gaseous SbMe2(tBu)⁺, doublet, cation of: (tert-butyl)dimethylantimony by ωB97X-D3(BJ) => Sb Hirshfeld charge 0.61 e, stockholder (Hirshfeld) charge on each methyl ligand 0.07 e, t-butyl Hirshfeld charge 0.24 e, Sb Hirshfeld spin population 0.68, Hirshfeld ρ_s per Me ligand 0.07, tert-butyl ligand spin population (Hirshfeld) 0.18
gaseous SbH2(NEt2), name: (diethylamido)dihydridoantimony by ωB97X-D3(BJ) => Sb Hirshfeld charge 0.26 e, lowest Hirshfeld charge on a terminal H atom bonded to the central Sb -0.07 e, max q_Hirshfeld(terminal H on central Sb) -0.06 e, Hirshfeld charge on the NEt2 ligand -0.13 e